First-principles data

monolayer Pt/Ru(0001) surface with oxygen adsorbed from 1000 L of O2 at 450 K
functional: kinetic Monte Carlo on the mean of r2SCAN and BEEF-vdW
oxygen coverage: 0.00 ML

P hopping along Si⁰-Si¹⁺-O at a thick Si(001)/SiO2 interface, model G (entry 26: Si-Si 2.33 Å, Si-O-Si 137°)
functional: HSE06 (CP2K, on relaxed structures)
energy change in the hop: -0.890 eV